Compound	Space group	Method	Result
K$_2$PtAs$_2$	Cmcm, #63	r2SCAN meta-GGA	high-frequency dielectric constant ε$_∞$ (r2SCAN) 8.19
Th2Pd3Ge4	Amm2	PBEsol, at 300 K with vibrations	atomic volume at room temperature with phonon contributions (PBEsol) 19.31 Å³/atom